DFT results

formula, space group, method, spin-orbit split-off energy [eV], energy separation of the spin-split valence bands [meV], valence-band spin-splitting constant [eV Å], SOC-induced conduction-band spin splitting [meV], spin-splitting strength α in the conduction band [eV Å]
SrCa5Se6, "C2/m, no. 12", r²SCAN + SOC, 0.40, 0.00, 0.00, 0.00, 0.00